Simulation summary

[r2SCAN] amorphous InGaZnO4, O atom (bonded to 1 In, 1 Ga and 1 Zn; to 1 In, 2 Ga and 1 Zn without the defect; 2.74 Å from the defect) at an O vacancy (charge +2; the missing O was bonded to 1 Ga and 2 Zn; nearest metals Zn at 2.0 Å, Zn at 2.0 Å, Ga at 2.6 Å, Ga at 2.9 Å and In at 3.7 Å) (remark: not checked against measurements; a learned potential made the glass; includes a lasting rearrangement of the glass; without the cell's charged background, about 0.2 eV higher per unit of positive charge; with the core hole its sign may differ): initial-state chemical shift of the O 1s binding energy from its mean in the defect-free film = 0.00 eV, defect-induced initial-state shift in the O 1s binding energy of the same atom = -0.34 eV